SG4 gives neutral antisite Ga on the Al sublattice (site 1 of 4) in Ga<sub>2</sub>Al<sub>4</sub>P<sub>3</sub>As<sub>3</sub> in Pmm2, orthorhombic (24-atom supercell, referenced to the pure elements) (remark: doubtful: it includes the strain energy of another functional's geometry) a defect formation energy of 0.21 eV.
rev-vdW-DF2 gives the (100) SrAu<sub>2</sub>Al<sub>2</sub> surface in I4/mmm, tetragonal (8.6-Å-thick slab) (remark: doubtful: it includes the strain energy of another functional's geometry) a surface energy of 1.16 J/m2.
PET-OMAD-S (machine-learned potential) gives TaRh<sub>2</sub>Al in P4/mmm, tetragonal a volume of 14.3 Å³/atom.
HSE03 predicts that the (111) ZrCd<sub>3</sub> surface in Pm-3m, cubic (7.5-Å-thick slab) has a calculated band gap of 0.00 eV.
DFT (PBEsol) gives P substituting for Se in Y8CuTe4Se3 in R-3m (1 in 6) a density of states within about 0.4 eV of the Fermi level of 0.491 states/eV per atom.
sX-LDA gives the (100) CaAl<sub>2</sub>Te<sub>4</sub> surface in I422, tetragonal (16.0-Å-thick slab) a calculated smallest direct gap of 1.961 eV.
When bulk TaRh (phase not stated) is measured, the band gap is 0 eV (a metal, no gap). HSE06 hybrid DFT gives the (001) TaRh surface in P4/nmm, tetragonal (6.0-Å-thick slab) a calculated band gap of 0.00 eV.
HSE06 hybrid DFT predicts that a neutral Ru monovacancy (site 1 of 2) in Ti<sub>6</sub>Ru<sub>7</sub>Al<sub>16</sub> in Fm-3m, cubic (29-atom supercell, referenced to the pure elements) (remark: doubtful: it includes the strain energy of another functional's geometry) has a defect formation energy of 1.74 eV.
r2SCAN meta-GGA gives neutral Va_O in K2LaO6Ru in Fm-3m (cell size N_atoms = 30) a largest shift of a host atom of 0.582 Å.
HISS gives the (11-20) LiSrP surface in P-6m2, hexagonal (10.6-Å-thick slab) an electron affinity of 2.32 eV.
HISS+SOC gives the (010) BiIn<sub>3</sub>S<sub>6</sub> surface in P2<sub>1</sub>/m, monoclinic (5.8-Å-thick slab) a calculated band gap of 1.77 eV.
r2SCAN meta-GGA gives Fe<sub>5</sub>Co<sub>2</sub>Pt<sub>2</sub>Ni in P4mm, tetragonal a density of states within about 0.2 eV of the Fermi level of 0.641 states/eV per atom, a spin polarisation near the Fermi level of -59.52 % and a largest spin moment on one atom of 3.331 μB.
DFT (PBEsol) predicts that the (100) K<sub>2</sub>MgSnTe<sub>4</sub> surface in I-42m, tetragonal (4.3-Å-thick slab) has an ionization energy of 5.51 eV.
r2SCAN meta-GGA predicts that the (101) Zn<sub>2</sub>In<sub>3</sub> surface in P4/mbm, tetragonal (12.6-Å-thick slab) (remark: doubtful) has a density of states within about 0.2 eV of the Fermi level of 0.407 states/eV per atom.
DFT (PBEsol) predicts that the (10-11) AlSnO<sub>3</sub> surface in P-31m, trigonal (10.8-Å-thick slab) has an ionization energy of 6.70 eV.
r2SCAN meta-GGA gives a Zr-for-Ti substitution (site 1 of 2) in SrTi<sub>4</sub>O<sub>8</sub> in R-3m, rhombohedral (1 in every 8 substituted) a substitution energy of -0.23 eV.
HSEsol predicts that the (100) surface of Al2BP2As in I-4m2 (3.6 Å film) has a calculated band gap of 2.43 eV.
BLYP predicts that La3Ni3Au3Sn5Sb in P2 (far pair) has a density of states within about 0.4 eV of the Fermi level of 0.438 states/eV per atom.
PBEsol+DMFT predicts that a Sn-for-vanadium substitution (site 2 of 2) in Zr<sub>3</sub>V<sub>3</sub>C in Fd-3m, cubic (1 in every 12 substituted) has a largest lasting moment of a d shell in the paramagnet of 0.573 μB and a largest instantaneous moment of a d shell of 2.015 μB.
DFT (PBEsol) gives a Pt-for-Fe substitution in B2 iron monoaluminide (Pt doping level: 12.5%) a density of states within about 0.4 eV of the Fermi level of 0.941 states/eV per atom, a spin polarisation near the Fermi level of -54.89 %, a net spin moment of the cell of 4.253 μB and a largest spin moment on one atom of 0.733 μB.
DFT-LDA predicts that the (11-20) SrAl<sub>2</sub>Ge<sub>2</sub>O<sub>8</sub> surface in P-3, trigonal (8.0-Å-thick slab) (remark: doubtful: it includes the strain energy of another functional's geometry) has a surface energy of 1.48 J/m2.
OFR2 gives a neutral Pd monovacancy in PdAu<sub>2</sub>Zn<sub>2</sub> in R-3m, rhombohedral (35 atoms per supercell) a density of states within about 0.4 eV of the Fermi level of 0.260 states/eV per atom.
r2SCAN meta-GGA gives a Si-for-P substitution in NaAg<sub>2</sub>PS<sub>4</sub> in I-42m, tetragonal (1 in every 4 substituted) a lattice constant a of 6.245 Å, a lattice constant c of 9.146 Å, a mean distance from the doped site to its 4 nearest neighbours of 2.124 Å and a change in volume per atom of -0.692 %.
TASK gives W8Cr in I4/mmm a calculated band gap of 0.00 eV.